DFT (PBEsol) run on Ru2CuAl3 (1 0 0) [Pmma], 10.4 Å thick finished: electron work function = 4.8 eV
DFT (PBEsol) run on Pd4Sn (1 0 0) [Fdd2], 4.8 Å thick (remark: doubtful: the cells may differ in a second way, such as a distortion that only some of them made, so their differences needn't come from the stated change) finished: electron work function = 5.1 eV
BEEF-vdW run on Ba3LaO4 (0 1 0) [C2/m], 3.8 Å thick finished: electron work function = 2.4 eV
DFT-LDA run on Ni2Cu4Al (11-20) [R3m], 6.4 Å thick finished: electron work function = 4.6 eV
DFT (r2SCAN) run on TiNiAl2 (0 0 1) [Cmcm], 12.5 Å thick finished: electron work function = 4.1 eV
BEEF-vdW run on Ir5InGa4 [P4/mmm], (101) surface, 11.8 Å film finished: electron work function = 4.5 eV
DFT (r2SCAN) run on TiRhP (10-10) [P-62m], 10.8 Å thick finished: electron work function = 3.7 eV
HISS run on Zr8Au (1 0 1) [I4/mmm], 11.6 Å thick finished: electron work function = 3.5 eV
SG4 run on Sc6Cu5Zn (0 1 0) [Cmmm], 20.5 Å thick finished: electron work function = 3.5 eV
DFT (PBEsol) run on Mn8N (1 1 1) [Fm-3m], 16.5 Å thick (remark: doubtful) finished: electron work function = 5.2 eV
hybrid DFT (HSE06) run on Pd4Au5 (1 0 0) [I4/mmm], 17.0 Å thick finished: electron work function = 4.9 eV
DFT (PBEsol) run on Ta2Te3, neutral Te vacancy (V(Te)) (site 3 of 3) in a sheet, 30-site supercell finished: electron work function = 4.3 eV
r²SCAN+SOC run on Ca2Zn3Ge (0 1 0) [Pmc21], 7.7 Å thick finished: electron work function = 2.6 eV
DFT (r2SCAN) run on MoCr2 (10-10) [P63/mmc], 8.2 Å thick finished: electron work function = 4.5 eV
DFT (PBEsol) run on Ru4RhNi (11-20) [P3m1], 8.0 Å thick finished: electron work function = 4.6 eV
hybrid DFT (HSE06) run on BaNiSb (0 0 1) [P213], 13.6 Å thick finished: electron work function = 3.2 eV